At the r²SCAN level, Nb2NiAu (space group P4/mmm) shows a Nb 4d orbital occupancy per atom of 4.4, a mean energy of the filled niobium 4d states measured from the Fermi level of -2.35 eV, a Ni 3d orbital occupancy per atom of 8.8, a mean energy of the filled nickel 3d states measured from the Fermi level of -2.09 eV, an Au 5d orbital occupancy per atom of 9.4 and a mean energy of the filled gold 5d states measured from the Fermi level of -5.83 eV. At the r2SCAN+rVV10 level, K3AgU2S6 (space group C2/m) shows a K 3p orbital occupancy per atom of 6.0, a mean energy of the filled potassium 3p states measured from the Fermi level of -14.48 eV, an Ag 4d orbital occupancy per atom of 9.9, a mean energy of the filled silver 4d states measured from the Fermi level of -3.78 eV, a U 6d orbital occupancy per atom of 2.4 and a U 5f orbital occupancy per atom of 2.9. At the r2SCAN+rVV10 level, C6N2Se2S2Cl2 (space group P21/c) shows a C 2p orbital occupancy per atom of 2.4, a DOS-weighted average of E − E_VBM over occupied C 2p states of -6.70 eV, a N 2p orbital occupancy per atom of 3.5, a DOS-weighted average of E − E_VBM over occupied N 2p states of -4.88 eV, a Se 4p orbital occupancy per atom of 3.4 and a DOS-weighted average of E − E_VBM over occupied Se 4p states of -4.16 eV. At the r2SCAN+rVV10 level, Bi2SnGa (space group P4/mmm) shows a Ga 4s orbital occupancy per atom of 1.7, a mean energy of the filled gallium 4s states measured from the Fermi level of -4.88 eV, a Ga 4p orbital occupancy per atom of 1.5, a Sn 5s orbital occupancy per atom of 1.7, a mean energy of the filled tin 5s states measured from the Fermi level of -6.52 eV and a Sn 5p orbital occupancy per atom of 2.2. At the r2SCAN+U+rVV10 level, vacancy-ordered double perovskite CrCs2I6 (space group Fm-3m) shows a Cs 5p orbital occupancy per atom of 6.0, a mean energy of the filled cesium 5p states measured from the Fermi level of -7.27 eV, a Cr 3d orbital occupancy per atom of 4.7, a mean energy of the filled chromium 3d states measured from the Fermi level of -2.05 eV, an I 5p orbital occupancy per atom of 5.4 and a mean energy of the filled iodine 5p states measured from the Fermi level of -1.40 eV. At the r2SCAN+rVV10 level, C11H14N2O5 (space group P-1) shows a N 2p orbital occupancy per atom of 2.7 and a DOS-weighted average of E − E_VBM over occupied N 2p states of -5.94 eV. At the r²SCAN level, SnRu2La5 (space group I4/mcm) shows a La 5d orbital occupancy per atom of 2.1, a mean energy of the filled lanthanum 5d states measured from the Fermi level of -1.89 eV, a La 4f orbital occupancy per atom of 0.2, a mean energy of the filled lanthanum 4f states measured from the Fermi level of -1.48 eV, a Ru 4d orbital occupancy per atom of 7.4 and a mean energy of the filled ruthenium 4d states measured from the Fermi level of -1.96 eV. At the r2SCAN+rVV10 level, Ag3K2RbP2 (space group R-3m) shows a Rb 4p orbital occupancy per atom of 6.0, a DOS-weighted average of E − E_VBM over occupied Rb 4p states of -11.99 eV, a K 3p orbital occupancy per atom of 6.0, a DOS-weighted average of E − E_VBM over occupied K 3p states of -14.33 eV, an Ag 4d orbital occupancy per atom of 9.8 and a DOS-weighted average of E − E_VBM over occupied Ag 4d states of -4.24 eV. According to r²SCAN, In2Au8Ge (space group Immm) has an Au 5d orbital occupancy per atom of 9.7, a mean energy of the filled gold 5d states measured from the Fermi level of -4.66 eV, an In 5s orbital occupancy per atom of 1.4, a mean energy of the filled indium 5s states measured from the Fermi level of -5.94 eV, an In 5p orbital occupancy per atom of 2.2 and a mean energy of the filled indium 5p states measured from the Fermi level of -4.11 eV. According to r2SCAN+U, NaCo(CO3)(SO4) (space group P1) has a Co 3d orbital occupancy per atom of 7.0, a DOS-weighted average of E − E_VBM over occupied Co 3d states of -3.69 eV, a C 2p orbital occupancy per atom of 1.4, a DOS-weighted average of E − E_VBM over occupied C 2p states of -5.72 eV, a S 3p orbital occupancy per atom of 1.2 and a DOS-weighted average of E − E_VBM over occupied S 3p states of -6.84 eV. At the r2SCAN+rVV10 level, ordered Cs1.5K0.5CdCl4 (space group P-3m1) shows a Cl 3p orbital occupancy per atom of 5.7 and a DOS-weighted average of E − E_VBM over occupied Cl 3p states of -0.83 eV. At the r²SCAN level, AgPd2Te3 (space group P-3m1) shows an Ag 4d orbital occupancy per atom of 9.9, a mean energy of the filled silver 4d states measured from the Fermi level of -3.84 eV, a Pd 4d orbital occupancy per atom of 9.2, a mean energy of the filled palladium 4d states measured from the Fermi level of -3.06 eV, a Te 5s orbital occupancy per atom of 1.8 and a mean energy of the filled tellurium 5s states measured from the Fermi level of -11.27 eV. According to r²SCAN, ZnCuRhSc (space group I-4m2) has a Zn 3d orbital occupancy per atom of 9.9 and a mean energy of the filled zinc 3d states measured from the Fermi level of -7.46 eV. According to r²SCAN, ordered Ge0.5Si0.5O2 (space group I-4) has a Ge 4s orbital occupancy per atom of 0.5, a DOS-weighted average of E − E_VBM over occupied Ge 4s states of -7.59 eV, a Ge 4p orbital occupancy per atom of 1.0, a DOS-weighted average of E − E_VBM over occupied Ge 4p states of -4.05 eV, a Si 3p orbital occupancy per atom of 0.9 and a DOS-weighted average of E − E_VBM over occupied Si 3p states of -3.63 eV. At the r²SCAN level, AlPtNiLa (space group R3m) shows a La 5d orbital occupancy per atom of 2.1, a mean energy of the filled lanthanum 5d states measured from the Fermi level of -2.58 eV, a La 4f orbital occupancy per atom of 0.2, a mean energy of the filled lanthanum 4f states measured from the Fermi level of -2.00 eV, a Ni 3d orbital occupancy per atom of 8.9 and a mean energy of the filled nickel 3d states measured from the Fermi level of -1.66 eV. According to r²SCAN, Ta2P (space group Pnnm) has a Ta 5d orbital occupancy per atom of 4.2, a mean energy of the filled tantalum 5d states measured from the Fermi level of -3.12 eV, a P 3p orbital occupancy per atom of 3.6 and a mean energy of the filled phosphorus 3p states measured from the Fermi level of -5.44 eV.